PBEsol run on InO3Sb (Pnma) finished: transverse speed of sound in a polycrystal = 2.787 km/s, elastic Debye temperature = 391.4 K
HSE12s run on HfPt (P2_1/m) finished: density of states within about 0.2 eV of the Fermi level = 0.433 states/eV per atom, mean Fermi velocity = 4.242 10⁵ m/s
r2SCAN run on Ag2CuSiTe4 (I-42m) (remark: without LO-TO splitting) finished: highest zone-center phonon frequency = 320 cm-1
HSE06 run on AuPdTi (I4mm), (110)-plane biaxial strain: -1.5%, cell clamped out of plane finished: calculated band gap = 0.00 eV
PBEsol+DMFT run on Ta2Nb2GeSi (P4mm) finished: largest lasting moment of a d shell in the paramagnet = 0.032 μB, largest instantaneous moment of a d shell = 1.702 μB, mass enhancement of the quasiparticles = 1.033
LDA (VWN) run on Br4I2K2Th (C2/m) (remark: doubtful: it includes the strain energy of another functional's geometry) finished: energy of mixing from K2ThI6 and K2ThBr6 in the P-31m structure = 0.122 meV/atom
PBEsol+DMFT run on Al3Rh (Pm-3n) finished: largest lasting moment of a d shell in the paramagnet = 0.030 μB, largest instantaneous moment of a d shell = 1.148 μB, mass enhancement of the quasiparticles = 1.042
PBEsol run on ordered SnSe0.75Te0.25 (R-3m) finished: formation energy = -0.41 eV/atom
LDA run on Sr4Cd4SiGe3 (I4mm), on the lattice of Ca4Cd4SiGe3 finished: density of states within about 0.4 eV of the Fermi level = 0.268 states/eV per atom
r2SCAN run on Ba2GeRh2Si5 (Amm2) finished: volume = 19.7 Å³/atom
MACE-MPA-0 (machine-learned potential) run on IrV8 (I4/mmm) finished: lowest optical phonon at the zone centre (negative if imaginary) = 119.6 cm⁻¹
r2SCAN+rVV10 run on Mn3GaN (manganese gallium nitride) (Pm-3m) finished: formation energy = -0.41 eV/atom